Calculated properties

MgLa2SiO6 (R-3), -3.6% biaxial strain in the (0001) plane | r2SCAN meta-GGA | mean electron mass 0.57 electron masses
ScTe2 (Immm), ε_[010] = +1.5%, uniaxial | r2SCAN meta-GGA | calculated band gap 0.00 eV
Ag2LiSbTe4 (I-42m) | GGA-PBEsol | lattice constant a 6.451 Å | lattice constant c 12.36 Å | density 5.517 g/cm³ | mean distance to the nearest neighbour 2.738 Å
Y8C2BiPb3 (Amm2) | HSE12s | calculated band gap 0.00 eV
InAl2Ga2Sb5 (Cc) | PET-OMat-S (machine-learned potential) | longitudinal speed of sound in a polycrystal 3.972 km/s | transverse speed of sound in a polycrystal 2.267 km/s | elastic Debye temperature 237.9 K
Sc5SeS4 (R-3m) | r2SCAN meta-GGA | calculated band gap 0.00 eV
Pd3TeSSe4 (P3m1), +1.5% biaxial strain in the (0001) plane | r²SCAN+D3(BJ) | density of states within about 0.2 eV of the Fermi level 0.419 states/eV per atom | energy relative to the unstrained cell 4.027 meV/atom | mean in-plane stress, positive in tension 2.156 GPa
Sn4S2SeTe (R3m) | PET-OMat-S (machine-learned potential) (remark: without LO-TO splitting) | top optical phonon 213 cm⁻¹
post-aragonite SrCO3 (Pmmn) | r²SCAN+rVV10 | hole mass (harmonic mean over directions) 1.704 m_e
Rh2Ga2Ge (P-3m1) | MACE-MPA-0 (machine-learned potential) | elastic constant C44 49.62 GPa | Poisson's ratio (Hill average) 0.349 | longitudinal speed of sound in a polycrystal 4.875 km/s | transverse speed of sound in a polycrystal 2.348 km/s | elastic Debye temperature 311.4 K
CsBe4As3 (P4/mmm), ε_[001] = -3%, uniaxial | GGA-PBEsol | volume 18.0 Å³ per atom
WMo2Pt2 (I4mm), on the lattice of WMo2Co2 | r2SCAN meta-GGA | mean distance to the nearest neighbour 2.598 Å | mean distance from the Pt site to its 14 nearest neighbours 2.786 Å
Gd4Fe3CoSi4 (I-42m) | PET-OMat-S (machine-learned potential) | elastic constant C44 33.06 GPa | Poisson's ratio (Hill average) 0.197 | longitudinal speed of sound in a polycrystal 3.948 km/s | transverse speed of sound in a polycrystal 2.425 km/s | elastic Debye temperature 302.6 K
Ba4IrS6 (R-3c) | r2SCAN meta-GGA | density of states within about 0.4 eV of the Fermi level 0.592 states/eV per atom
WNiRu (Cmmm) | r2SCAN meta-GGA | volume 13.3 Å³ per atom
Na3TeF (Pm-3m) | GGA-PBEsol | volume 20.3 Å³ per atom